Within GGA-PBEsol, randomly placed Ge atoms on Si sites in CoSi [P213] (12.0 per 100 lattice sites, or 24% of the Si sites) is found to have a typical distance from Ge to the nearest Ge of 2.77 Å, a typical distance from Ge to the nearest Si of 2.74 Å, a typical distance from Ge to the nearest Co of 2.34 Å, a typical distance from Si to the nearest Si of 2.71 Å, a typical distance from Si to the nearest Co of 2.30 Å and a typical distance from Co to the nearest Co of 2.68 Å.
A random distribution of Ge on the Si sublattice of MoSi₂ [I4/mmm, tetragonal] (c = 5.8/100 per lattice site, or 9% relative to Si sites only) was studied in GGA-PBEsol, where its typical distance from Ge to the nearest Ge equals 3.02 Å, its typical distance from Ge to the nearest Mo equals 2.61 Å, its typical distance from Ge to the nearest Si equals 2.62 Å, its typical distance from Mo to the nearest Mo equals 3.19 Å, its typical distance from Mo to the nearest Si equals 2.58 Å and its typical distance from Si to the nearest Si equals 2.58 Å.